{"compound": "TiCo2Au", "space_group": "P4/mmm", "method": "r2SCAN with spin–orbit coupling", "magnetocrystalline anisotropy coefficient [MJ/m³]": -1.84, "magnetocrystalline energy [meV per magnetic atom]": -0.20}
{"compound": "InIr2Mg3", "space_group": "Cmmm", "method": "r2SCAN", "main component V_zz of the EFG tensor at Ir [×10²¹ V/m²]": 12.7, "Ir quadrupolar asymmetry parameter η_Q": 0.37, "magnitude of C_Q(Ir) [MHz]": 252, "highest zero-field quadrupole resonance frequency of the Ir nuclei [MHz]": 129}
{"compound": "Ba2BiInSe5", "space_group": "Cmc21", "system": "Mn dopant on an In site, defect formation energy minimized over growth conditions", "method": "r2SCAN+rVV10 with HSE06 band edges", "formation energy E_f of the defect with charge +2 for a Fermi level at the top of the valence band [eV]": 0.45, "formation energy E_f of the defect with charge +1 for a Fermi level at the top of the valence band [eV]": 0.32, "formation energy E_f of the defect with charge 0 for a Fermi level at the top of the valence band [eV]": 0.48, "formation energy E_f of the defect with charge -1 for a Fermi level at the top of the valence band [eV]": 0.94}
{"compound": "Cu2ZnSiSeS3", "space_group": "Cm", "method": "r2SCAN", "root-mean-square displacement of Cu along one axis at 298 K [angstrom]": 0.119, "root-mean-square displacement of Zn along one axis at 298 K [angstrom]": 0.106, "root-mean-square displacement of Si along one axis at 298 K [angstrom]": 0.081, "root-mean-square displacement of Se along one axis at 298 K [angstrom]": 0.089, "root-mean-square displacement of S along one axis at 298 K [angstrom]": 0.088}
{"compound": "a-Fe0.77P0.16C0.07", "method": "r2SCAN", "remark": "a learned potential made the glass", "Young modulus [GPa]": 134.530}
{"compound": "BaCaGaNi", "space_group": "R3m", "method": "r2SCAN+rVV10", "main component V_zz of the EFG tensor at Ga [×10²¹ V/m²]": 8.08, "Ga quadrupolar asymmetry parameter η_Q": 0.29, "magnitude of C_Q(Ga) [MHz]": 33.4, "highest zero-field quadrupole resonance frequency of the Ga nuclei [MHz]": 16.9}
{"compound": "VRhPt2", "space_group": "Amm2", "method": "r2SCAN with spin–orbit coupling", "magnetocrystalline anisotropy coefficient [MJ/m³]": 2.11, "magnetocrystalline energy [meV per magnetic atom]": 0.75}
{"compound": "Cl9Cs3CuHg2", "space_group": "P-3m1", "method": "HSE06", "computed band gap E_g [eV]": 1.10}
{"compound": "C20H18Fe3N4O18", "space_group": "P-1", "method": "r2SCAN+rVV10 shifted to the HSE06 gap", "α at 589 nm (direct transitions only) [per μm]": 13}
{"compound": "Ca2Au3Ge", "space_group": "Pmm2", "method": "r2SCAN", "visible light transmittance of a 10 nm film [%]": 43}
{"compound": "AsBiSe3", "space_group": "R3m", "system": "hole transport", "method": "HSE06 with spin–orbit coupling", "Seebeck coefficient (1e+18 cm⁻³ doping, 900 K) [μV/K]": -13}
{"compound": "CoGa4Ir5", "space_group": "P4/mmm", "method": "r2SCAN", "average net Bader charge per Co atom [e]": 0.59, "average net Bader charge per Ir atom [e]": -0.83, "average net Bader charge per Ga atom [e]": 0.89}
{"compound": "BaLaMgO6Ru", "space_group": "I-4", "method": "r2SCAN with spin–orbit coupling", "local orbital moment on Ru with [−0.82 1 0] as the spin quantisation axis [μB]": -0.013, "local orbital moment on Ru with [1 0.82 0] as the spin quantisation axis [μB]": -0.012}
{"compound": "CN2O4Pr2Si", "space_group": "P-1", "method": "r2SCAN", "electron polaron effective mass [mₑ]": 3.4}
{"compound": "BiITe/In2Se3-tet vdW heterojunction", "method": "r2SCAN+rVV10", "interlayer dipole step [eV]": -0.005}
{"compound": "BaF4", "space_group": "R-3m", "method": "r2SCAN shifted to the HSE06 gap", "index of refraction at 589 nm": 2.26, "Abbe number": 4.5}